| Compound | Symmetry | Theory | Result |
|---|---|---|---|
| RbNbNiS3 | P21/m | DFT (r2SCAN) | states at the Fermi level per eV per atom of its element (Ni 3d) 0.19; states at the Fermi level per eV per atom of its element (Nb 4d) 0.15; states at the Fermi level per eV per atom of its element (S 3p) 0.037 |
| Sr2Pd3Al5 | Ibam | DFT (r2SCAN) | states at the Fermi level per eV per atom of its element (Sr 4d) 0.47; states at the Fermi level per eV per atom of its element (Pd 4d) 0.20; states at the Fermi level per eV per atom of its element (Al 3p) 0.43 |
| tetragonal Ti-Mn-Fe compound Ti2MnFe | P4/mmm | DFT (r2SCAN) | states at the Fermi level per eV per atom of its element (Ti 3d) 0.31; states at the Fermi level per eV per atom of its element (Mn 3d) 0.97; states at the Fermi level per eV per atom of its element (Fe 3d) 0.46 |
| cubic Sc-Ni-Au compound ScNi4Au | F-43m | DFT (r2SCAN) | states at the Fermi level per eV per atom of its element (Sc 3d) 0.50; states at the Fermi level per eV per atom of its element (Ni 3d) 0.97; states at the Fermi level per eV per atom of its element (Au 5d) 0.096 |
| tetragonal Sc-Hf-Zr-Cu compound ScHfZrCu | P4mm | DFT (r2SCAN) | states at the Fermi level per eV per atom of its element (Sc 3d) 1.34; states at the Fermi level per eV per atom of its element (Hf 5d) 0.76; states at the Fermi level per eV per atom of its element (Zr 4d) 1.05; states at the Fermi level per eV per atom of its element (Cu 3d) 0.10 |
| Na4Bi3MnSe8 | R-3m | r²SCAN+rVV10 | states at the Fermi level per eV per atom of its element (Bi 6s) 0.019; states at the Fermi level per eV per atom of its element (Bi 6p) 0.012; states at the Fermi level per eV per atom of its element (Mn 3d) 0.71; states at the Fermi level per eV per atom of its element (Se 4p) 0.35 |
| tetragonal TiNbSi2P2 | P4mm | DFT (r2SCAN) | states at the Fermi level per eV per atom of its element (Ti 3d) 0.53; states at the Fermi level per eV per atom of its element (Nb 4d) 0.44; states at the Fermi level per eV per atom of its element (Si 3p) 0.10; states at the Fermi level per eV per atom of its element (P 3p) 0.15 |
| orthorhombic cerium iridium copper silicide (Ce3Ir2Cu2Si4) | Immm | DFT (r2SCAN) | states at the Fermi level per eV per atom of its element (Ce 5d) 0.71; states at the Fermi level per eV per atom of its element (Ce 4f) 1.38; states at the Fermi level per eV per atom of its element (Ir 5d) 0.19; states at the Fermi level per eV per atom of its element (Cu 3d) 0.10; states at the Fermi level per eV per atom of its element (Si 3p) 0.20 |
| orthorhombic praseodymium platinum silicide (Pr2Pt3Si5) | Ibam | DFT (r2SCAN) | states at the Fermi level per eV per atom of its element (Pr 5d) 0.28; states at the Fermi level per eV per atom of its element (Pt 5d) 0.15; states at the Fermi level per eV per atom of its element (Si 3p) 0.17 |
| tetragonal Mg-Cu-Zn compound MgCuZn | P-4m2 | DFT (r2SCAN) | states at the Fermi level per eV per atom of its element (Cu 3d) 0.064; states at the Fermi level per eV per atom of its element (Zn 3d) 0.005 |
| orthorhombic Co-Ni-Pd compound CoNiPd14 | Amm2 | DFT (r2SCAN) | states at the Fermi level per eV per atom of its element (Co 3d) 0.84; states at the Fermi level per eV per atom of its element (Ni 3d) 0.94; states at the Fermi level per eV per atom of its element (Pd 4d) 0.99 |
| monoclinic cesium palladium protactinium selenide (CsPdPaSe3) | P2_1/m | r²SCAN+rVV10 | states at the Fermi level per eV per atom of its element (Pd 4d) 0.19; states at the Fermi level per eV per atom of its element (Pa 6d) 0.14; states at the Fermi level per eV per atom of its element (Pa 5f) 1.81; states at the Fermi level per eV per atom of its element (Se 4p) 0.075 |